Computed values

G0W0@r2SCAN (with r2SCAN's spin-orbit coupling added) predicts that inverse perovskite Ba$_3$GeO in Pnma, No. 62 has a calculated least direct gap by G0W0 with spin-orbit coupling of 0.69 eV and a calculated excess of the least direct gap over the band gap by G0W0 with spin-orbit coupling of 0.00 eV.
G0W0@r2SCAN (with r2SCAN's spin-orbit coupling added) gives ordered In$_{0.5}$Al$_{0.5}$Sb in P$\bar{4}$m2, No. 115 a calculated least direct gap by G0W0 with spin-orbit coupling of 1.17 eV and a calculated excess of the least direct gap over the band gap by G0W0 with spin-orbit coupling of 0.00 eV.
G0W0@r2SCAN predicts that AlN in P4/nmm has a calculated least direct gap by G0W0 with spin-orbit coupling of 5.91 eV and a calculated excess of the least direct gap over the band gap by G0W0 with spin-orbit coupling of 0.77 eV.
G0W0@r2SCAN (with r2SCAN's spin-orbit coupling added) predicts that cesium cadmium oxide (Cs$_2$Cd$_2$O$_3$) in P2$_1$/m, No. 11 has a calculated least direct gap by G0W0 with spin-orbit coupling of 2.59 eV and a calculated excess of the least direct gap over the band gap by G0W0 with spin-orbit coupling of 0.00 eV.
G0W0@r2SCAN (with r2SCAN's spin-orbit coupling added) gives Cs2MoTeF12 in P1 a calculated least direct gap by G0W0 with spin-orbit coupling of 5.43 eV and a calculated excess of the least direct gap over the band gap by G0W0 with spin-orbit coupling of 0.02 eV.
G0W0@r2SCAN (with r2SCAN's spin-orbit coupling added) gives Lu$_2$Sc$_2$O$_4$(OH)$_2$Se in R3m, No. 160 a calculated least direct gap by G0W0 with spin-orbit coupling of 2.89 eV and a calculated excess of the least direct gap over the band gap by G0W0 with spin-orbit coupling of 0.00 eV.
G0W0@r2SCAN predicts that cristobalite SiO$_2$ in P4$_1$2$_1$2, No. 92 has a calculated least direct gap by G0W0 with spin-orbit coupling of 9.60 eV and a calculated excess of the least direct gap over the band gap by G0W0 with spin-orbit coupling of 0.00 eV.
G0W0@r2SCAN (with r2SCAN's spin-orbit coupling added) predicts that Sr2Bi2HfTa2O12 in Pc has a calculated least direct gap by G0W0 with spin-orbit coupling of 4.12 eV and a calculated excess of the least direct gap over the band gap by G0W0 with spin-orbit coupling of 0.00 eV.
G0W0@r2SCAN (with r2SCAN's spin-orbit coupling added) predicts that yttrium silver telluride (YAgTe$_2$) in P$\bar{4}$2$_1$m, No. 113 has a calculated least direct gap by G0W0 with spin-orbit coupling of 1.70 eV and a calculated excess of the least direct gap over the band gap by G0W0 with spin-orbit coupling of 0.03 eV.
G0W0@r2SCAN (with r2SCAN's spin-orbit coupling added) gives Ba2YNbO6 in Fm-3m a calculated least direct gap by G0W0 with spin-orbit coupling of 4.92 eV and a calculated excess of the least direct gap over the band gap by G0W0 with spin-orbit coupling of 0.00 eV.
G0W0@r2SCAN (with r2SCAN's spin-orbit coupling added) gives ZnInGaSnN$_4$ in I$\bar{4}$, No. 82 a calculated least direct gap by G0W0 with spin-orbit coupling of 1.29 eV and a calculated excess of the least direct gap over the band gap by G0W0 with spin-orbit coupling of 0.00 eV.
G0W0@r2SCAN (with r2SCAN's spin-orbit coupling added) predicts that cadmium zinc sulfide (Cd$_4$Zn$_4$S$_7$) in F$\bar{4}$3m, No. 216 has a calculated least direct gap by G0W0 with spin-orbit coupling of 2.41 eV and a calculated excess of the least direct gap over the band gap by G0W0 with spin-orbit coupling of 0.14 eV.